BaO₈Se₂Tl₂ (R3̄m) was studied in r²SCAN, where its energy of formation equals -1.36 eV per atom. S₂Se₃Sn₃Te (Cm) was studied in rev-vdW-DF2, where its energy of formation equals -0.33 eV per atom. Within RPA@r2SCAN, HfSi₄TiV₂ (Pmmm) is found to have an energy of formation of -0.31 eV per atom. Within HSE06, Au4AgGa (Cmmm) is found to have an energy of formation of -0.07 eV per atom. Within OFR2, LaZrC2 (R-3m) (remark: doubtful: it includes the strain energy of another functional's geometry) is found to have an energy of formation of -0.35 eV per atom. Within r²SCAN, As₄BeSn₂Zn (I4̄) is found to have an energy of formation of -0.26 eV per atom. sillenite-type Bi₁₂O₂₀Ti was studied in HSE06, where its energy of formation equals -1.36 eV per atom. AsGdMgO (P4/nmm) was studied in MACE-MPA-0 (machine-learned potential), where its energy of formation equals -2.01 eV per atom. lithium stannate (Cmc2₁) was studied in r²SCAN, where its energy of formation equals -1.97 eV per atom. Within rev-vdW-DF2, hafnium disulfide (R3̄m) is found to have an energy of formation of -1.73 eV per atom. HfPtSSe₃ (Pm) was studied in LDA (remark: doubtful: it includes the strain energy of another functional's geometry), where its energy of formation equals -0.86 eV per atom. CdGeRb₂Se₄ (I4̄) was studied in HSE06, where its energy of formation equals -0.90 eV per atom.